Computed values

HSE06 predicts that the (001) facet of Sr$_{2}$ZnO$_{3}$ (strontium zinc oxide) (space group Pnma) (Sr termination above O, from the bulk band edges) has a conduction band minimum below the vacuum level of 0.13 eV.

r2SCAN predicts that the (101) surface of Zn2NiO4 (space group Imma) (ending in Zn over 4 O) has a WF of 6.82 eV.

r²SCAN+rVV10 gives the (11-1) surface of C14H26Cu2N4O10 (space group P-1) (ending in H (out of HO) over O (out of HO) and H2O) a specific surface energy of 0.21 J m-2.

r2SCAN gives the (010) surface of SiO2 (space group Cc) (ending in O over Si, from the bulk band edges) a conduction band minimum below the vacuum level of 3.15 eV. When SiO2 (amorphous) is measured, the electron affinity is 0.9 eV (298 K).

r2SCAN predicts that a neutral Ga vacancy in Lu3Ga5O12 (space group Ia-3d) (site 24d at 0.38 0 0.25, Ga-rich) has a defect formation energy (no ionic relaxation) of 9.83 eV and a Δμ$_{tot}$ of 1 μB.

HSE06 predicts that a random mixed crystal of Ba$_{5}$V$_{2.5}$Cr$_{2.5}$O$_{14}$ (space group P$\bar{3}$m1) (remark: The cell didn't keep the structure that is given, since the atoms of one kind of site moved 0.15 Å together, so its values are those of a distorted form) has a calculated band gap of 1.56 eV.

r²SCAN with HSE06 band edges gives V$_\text{O}$ in zircon (ZrSiO$_{4}$) (in the growth regime where the defect forms most readily) (remark: further charges may be stable) a defect formation energy of the +2 charge state for E$_{F}$ at the valence band edge of -5.06 eV, a defect formation energy of the +1 charge state for E$_{F}$ at the valence band edge of -1.60 eV, a defect formation energy of the 0 charge state for E$_{F}$ at the valence band edge of 1.42 eV, a defect formation energy of the -1 charge state for E$_{F}$ at the valence band edge of 7.28 eV and a defect formation energy of the -2 charge state for E$_{F}$ at the valence band edge of 13.18 eV.

r2SCAN gives neutral V$_\text{Ti}$ in Ti$_{3}$Si (titanium silicide) (space group P4$_{2}$/n) (8g (0.03, 0.57, 0.25), titanium-rich growth) an E$_{form}$ of 2.93 eV.